First-principles data

Crystal, System, Theory, Remark, Result
"AlGaAs (Al content 31.25%)/ZnSeTe (Te content 6.25%) interface, strained to Ge (110)", -, HSE06+SOC, this method failed a lab check: barrier for electrons, conduction-band edge of ZnSe0.9375Te0.0625 above that of Al0.3125Ga0.6875As -0.211 eV
"CuInSe2(103) deposited on CuInS2(103), lattice match 3", -, r²SCAN+rVV10, -, work of separation 1.64 J/m^2; closest approach of atoms across the junction 2.23 angstrom; interfacial dipole step Δ_dip -0.28 eV
La2Sn2O7(100)/MnSe(100), -, r²SCAN+rVV10 with HSE06 band edges, -, valence-band edge of La2Sn2O7 above that of MnSe -3.73 eV; conduction-band edge of La2Sn2O7 above that of MnSe -1.49 eV
Ag2O3(110)/InSe(0001) [P63/mmc], -, r²SCAN+rVV10 with HSE06 band edges, -, valence-band edge of Ag2O3 above that of InSe -0.38 eV; conduction-band edge of Ag2O3 above that of InSe 0.20 eV
PtS(110)/CoCr2O4(111), -, r²SCAN+rVV10 with HSE06 band edges, -, valence-band edge of PtS above that of CoCr2O4 0.80 eV; conduction-band edge of PtS above that of CoCr2O4 -1.48 eV
CaWO4(001)/Bi2Te2Se(0001), -, r²SCAN+rVV10 with HSE06 band edges, -, valence-band edge of CaWO4 above that of Bi2Te2Se -3.00 eV
AuZn(110)/AlP(110) interface, -, r²SCAN+rVV10 with HSE06 band edges, this method failed a lab check: a barrier's change between two metals on one substrate, n-type barrier height 0.78 eV; p-type barrier height 1.49 eV
ZrGe(110) deposited on InGaSb2(100) [zincblende (110)], -, r²SCAN+rVV10, -, d_min (film–substrate) 2.66 angstrom; interface dipole (ID) -0.37 eV
"Sc3Si5 on Si(001), with segregated P", -, r²SCAN with HSE06 band edges, this method failed its lab check, n-type barrier height 0.03 eV; p-type barrier height 1.09 eV
"ZrSi2 on a Si(110) substrate, with interfacial Se", -, r²SCAN with HSE06 band edges, this method failed its lab check, n-type barrier height 0.48 eV; p-type barrier height 0.64 eV
PtSi(110)/Si(111) interface with interstitial Cl, 1.3×10¹⁴/cm², HSE, another sort of site lies lower; a lone dopant may differ; an idealized interface; the same calculation in r2SCAN failed its lab check, "energy of the interstitial configuration in the interior of silicon, measured from the primary interface site 2.58 eV; E_rel of the interface interstitial vs. the main interface site 0.00 eV; energy on the Si site in the first atomic layer of PtSi relative to the main interface site -0.20 eV; ΔE (interstitial in PtSi interior minus main interface site) 5.50 eV"
Fm-3m InTe(111) on P63/m Sr3GaN3(0001), -, r²SCAN+rVV10 with HSE06 band edges, this method failed a lab check: a barrier's change between two metals on one substrate, n-type barrier height -0.21 eV; p-type barrier height 1.63 eV
RhSi on a Ge(110) substrate, -, r²SCAN, -, interfacial energy 0.93 J/m^2
hexagonal Si3N4(0001)/GaSe(0001) [P63/mmc], -, r²SCAN+rVV10 with HSE06 band edges, -, valence-band edge of Si3N4 above that of GaSe 0.05 eV; conduction-band edge of Si3N4 above that of GaSe 4.05 eV
P63/mmc WS2(0001) on R-3m GeSb2Te4(0001), -, r²SCAN+rVV10 with HSE06 band edges, -, valence-band edge of WS2 above that of GeSb2Te4 -0.84 eV
Pt(001) on ZrO2(111) (baddeleyite structure), -, r²SCAN+rVV10 with HSE06 band edges, -, n-type barrier height 2.07 eV